First-principles data

SiOCH, modeled as methylated amorphous SiO2 with 2.8 Si-CH3 and 1.4 OH per nm², RuO4 adsorbed on a full inhibitor layer of (dimethylamino)trimethylsilane (bound by SiMe3(NMe2) + H* → SiC3H9* + C2H7N; 0.7 per nm²), simulation cell cross-section 1.45 nm² / transition-state theory on rev-vdW-DF2//r2SCAN+rVV10 (remark: not checked against measurements; one patch of a glass that a learned potential made; the slab may have a lower form; with estimated vibrations) / Arrhenius activation energy of molecular desorption (250 °C): 0.36 eV / log10 of the rate constant of molecular desorption in s⁻¹ (150 °C): 11.1 / log10 of the rate constant of molecular desorption in s⁻¹ (250 °C): 11.9 / log10 of the rate constant of molecular desorption in s⁻¹ (350 °C): 12.5
amorphous Si3N4 film surface with NH2 and NH site densities of 4.3 and 4.3 nm⁻², respectively, tetrakis(dimethylamido)molybdenum adsorbed, simulation cell cross-section 1.16 nm² / transition-state theory on r2SCAN+rVV10 (remark: not checked against measurements; one patch of a glass that a learned potential made; the reference surface relaxed to a lower form; the slab has a lower form) / Arrhenius activation energy of molecular desorption (250 °C): 0.73 eV / log10 of the prefactor of molecular desorption in s⁻¹ (250 °C): 18.6 / log10 of the rate constant of molecular desorption in s⁻¹ (150 °C): 9.9 / log10 of the rate constant of molecular desorption in s⁻¹ (250 °C): 11.6 / log10 of the rate constant of molecular desorption in s⁻¹ (350 °C): 12.7